Calculated properties

1. CrFe3 [C2/m]: DFT-PBE average Cr-site bond length (12 nearest neighbors) 2.508 Å